When the gas-phase reaction GeCl3(NHtBu) → GeCl3 + NHtBu is calculated with PBE0-D3(BJ) (remark: not checked against measurements), the reaction enthalpy for bond cleavage at 298 K is 315.0 kJ/mol and the reaction entropy at 298 K and 1 bar is 195 J/(mol K).
When the gas-phase reaction RhCp(C4H6) → RhCp + butadiene (C4H6: butadiene) is calculated with PBE0-D3(BJ) (remark: not checked against measurements), the reaction enthalpy for bond cleavage at 298 K is 325.1 kJ/mol and the reaction entropy at 298 K and 1 bar is 202 J/(mol K).
When the gas-phase reaction MoCl5(NHMe2) → MoCl5 + HNMe2 is calculated with CCSD(T)//PBE0-D3(BJ), the reaction enthalpy for bond cleavage at 298 K is 123.7 kJ/mol.
We ran ωB97M-V//PBE0-D3(BJ) on the gas-phase reaction P(NiPr2)3 → P(NiPr2)2 + NiPr2 (remark: not checked against measurements) and found that its reaction enthalpy for bond cleavage at 298 K is 254.1 kJ/mol, its ΔG_rxn at 298 K and 1 bar is 180 kJ/mol, its ΔG_rxn at 500 K and 1 bar is 131 kJ/mol and its ΔG_rxn at 700 K and 1 bar is 83 kJ/mol.
When the gas-phase reaction GeCl2(OH)2 → GeCl2(OH) + OH is calculated with r2SCAN-D4//PBE0-D3(BJ) (remark: not checked against measurements), the reaction enthalpy for bond cleavage at 298 K is 397.5 kJ/mol.
When the gas-phase reaction OsO → Os + O is calculated with ωB97M(2)//PBE0-D3(BJ) (remark: not checked against measurements; spin-orbit coupling is treated only roughly; a ground state's spin is unsure), the reaction enthalpy for bond cleavage at 298 K is 499.5 kJ/mol.
We ran PBE0-D3(BJ) on the gas-phase reaction AlH2(NEtMe) → AlH2 + NEtMe (remark: not checked against measurements) and found that its reaction enthalpy for bond cleavage at 298 K is 374.6 kJ/mol and its reaction entropy at 298 K and 1 bar is 174 J/(mol K).
We ran PBE0-D3(BJ) on the gas-phase reaction Pt(mmp)2 → Pt(mmp) + mmp (mmp: 1-methoxy-2-methyl-2-propoxo) (remark: not checked against measurements) and found that its reaction enthalpy for bond cleavage at 298 K is 390.1 kJ/mol and its reaction entropy at 298 K and 1 bar is 248 J/(mol K).
We ran CCSD(T)//PBE0-D3(BJ) on the gas-phase reaction NbF4Cl → NbF4 + Cl (remark: not checked against measurements) and found that its reaction enthalpy for bond cleavage at 298 K is 346.3 kJ/mol.
When the gas-phase reaction B(GeH3)Cl2 → BCl2 + GeH3 is calculated with ωB97M(2)//PBE0-D3(BJ) (remark: not checked against measurements), the reaction enthalpy for bond cleavage at 298 K is 341.5 kJ/mol.
When the gas-phase reaction ZrH3 → ZrH2 + H is calculated with ωB97M(2)//PBE0-D3(BJ) (remark: not checked against measurements; a ground state's spin is unsure), the reaction enthalpy for bond cleavage at 298 K is 305.0 kJ/mol.
When the gas-phase reaction La(NiPr2)3 → La(NiPr2)2 + NiPr2 is calculated with ωB97M(2)//PBE0-D3(BJ) (remark: not checked against measurements), the reaction enthalpy for bond cleavage at 298 K is 352.0 kJ/mol.